Within DFT-LDA, TiIr (P4/mmm) (+1.6% uniaxial strain along [110], other dimensions held) is found to have a calculated bandgap energy of 0.00 eV. When unstrained TiIr (phase not stated) is measured, the band gap is 0 eV (a metal, no gap).